Computed values

tetragonal silver iron sulfide (I$\bar{4}$2d) | r2SCAN | G: 16 GPa | E: 45 GPa